DFT results

Q: What does PET-OMat-S (machine-learned potential) give for Sr2Ti2Sb2OF2 in I4/mmm (+1.5% biaxial strain in the (001) plane, other dimensions held)?
A: The strain energy per atom is 5.358 meV/atom and the average in-plane stress (σxx + σyy)/2 (tensile > 0) is 2.709 GPa.